| Compound | Symmetry | Functional | Theoretical bandgap energy [eV] |
|---|---|---|---|
| Mn3PtO6 | Cmmm | r2SCAN+U | 0.00 |
| Cu7AgP16 | P1 | HSE06 | 1.50 |